the reaction Al(C2H5)2* + RuCl2(CO)3* → Al(C2H5)2Cl* + RuCl(CO)3* on Al/Ru-terminated RuAl(110) | RPBE//rev-vdW-DF2 (remark: a much lower path may exist; only an estimate, as no saddle converged) | barrier height from the separately adsorbed reactants 1.37 eV
reaction Ir(cod)(Cp)* + H* → Ir(cod)* + CpH* on Ir(211), cod: 1,5-cyclooctadiene | rev-vdW-DF2 (remark: this method missed its lab check; an adsorbate's ring lies on the surface, and has nearly left its metal; the saddle is only one stage's, and another may be higher; the barrier may be far too high, as the path may not begin at the reactant's lowest pose; DFT didn't follow the whole path) | barrier height from the separately adsorbed reactants 2.89 eV
the reaction ScBr3* + Si* → ScBr2* + SiBr* on Sc/Si-terminated ScSi(010) (axes c < a < b) | RPBE//rev-vdW-DF2 | barrier height from the separately adsorbed reactants 1.84 eV
the reaction MoBr4* + Si* → MoBr3* + SiBr* on Mo(110) precovered with 10.7 Si per nm², 1.12 nm² cell | rev-vdW-DF2 (remark: this method missed its lab check on clean surfaces' barriers; an adsorbed state may be short-lived) | barrier height from the separately adsorbed reactants 0.35 eV
reaction Zr(N(CH3)2)4* + H* → Zr(N(CH3)2)3* + HN(CH3)2* on Al-terminated D023-ZrAl3(110) | optB88-vdW//rev-vdW-DF2 (remark: the same calculation in rev-vdW-DF2 missed its lab check) | barrier height from the separately adsorbed reactants 1.36 eV
surface reaction WF6(ads) + SiH3(ads) → WF5(ads) + SiH3F(ads) on W(110) | rev-vdW-DF2 (remark: this method missed its lab check; an adsorbed state has a lower form, perhaps behind a barrier; DFT didn't follow the whole path; the top lies below the separated reactants or products) | barrier height from the separately adsorbed reactants -0.01 eV
reaction Rh(acac)* + O* → Rh(CH3C(O)CHC(CH2)O)* + OH* on Rh(100), acac: acetylacetonate | RPBE//rev-vdW-DF2 | barrier height from the separately adsorbed reactants 1.05 eV
reaction Ti(CH3)2Cp2* + H* → Ti(CH3)2(Cp)* + CpH* on Si/Ti-terminated Ti5Si3(0001) | rev-vdW-DF2 (remark: this method missed its lab check; the program warned about an electronic state; a much lower path may exist; only an estimate, as no saddle converged) | barrier height from the separately adsorbed reactants 1.94 eV